First-principles data

Crystal; Case; Method; D(E) averaged from about 0.2 eV below to about 0.2 eV above EF [states/eV per atom]; Spin polarisation near the Fermi level [%]; Largest local spin magnetic moment μ_spin [Bohr magnetons]
MoZrTiS6; sheet; LDA; 0.727; 6.85; 0.359